Calculated properties

formula & case & theory & remark & Cl-H bond length in the transition state (breaking bond) [angstrom] & rigid-slab imaginary frequency at the first-order saddle point, given as a positive number [cm-1] & net Bader charge of the adsorbate at the transition state [e] & ΔZPE‡ (forward) [eV] \\
\hline
reaction HCl* → Cl* + H* on Mo/N-terminated β-Mo2N(001) & - & rev-vdW-DF2 & - & 1.41 & 186 & -0.08 & -0.05 \\
the reaction HCl* → Cl* + H* on Al-terminated θ-CuAl2(001) & - & rev-vdW-DF2 & - & 1.43 & 140 & -0.33 & -0.05 \\
HCl(ads) → Cl(ads) + H(ads) on Mo(110) with 8.9 Cl atoms per nm² preadsorbed & cell cross-section 1.12 nm^2 & rev-vdW-DF2 & the barrier may be too high, as the path starts above the reactants' lowest state; the layer rearranges into a higher form than its reference, and a lower one may exist & 1.72 & 770 & -0.59 & -0.11 \\
the reaction HCl* → Cl* + H* on Ru(0001) precovered with 7.9 Cl per nm² & 1.02 nm² cell & rev-vdW-DF2 & - & 1.47 & 420 & -0.11 & -0.10 \\
Cl–H bond cleavage in adsorbed HCl, leaving Cl* and H*, on Al$_3$Ta(110) with Al termination & - & rev-vdW-DF2 & - & 1.48 & 445 & -0.39 & -0.09 \\
splitting of surface-bound HCl into adsorbed chlorine and hydrogen atoms on Al/Co-terminated CoAl(110) & - & rev-vdW-DF2 & the saddle is mainly another motion than the bond's breaking & 1.33 & 135 & -0.03 & -0.01 \\